Calculated properties

PdRuHf2Sb2 (I-42d, tetragonal) (temp. 600 K) was studied in r2SCAN meta-GGA, where its frequency below which heat is carried (50%) equals 58 cm-1 and its frequency below which heat is carried (90%) equals 126 cm-1. InBiAg2S4 (Pmn21, orthorhombic) (temp. 300 K) was studied in r2SCAN+rVV10, where its frequency below which heat is carried (50%) equals 22 cm-1 and its frequency below which heat is carried (90%) equals 162 cm-1.